Computed values

InAlBAs3 [P3m1], neutral O interstitial, 24-atom cell by DFT-PBE → density of states N(E) averaged over approximately E_F ± 0.4 eV 0.070 states/eV per atom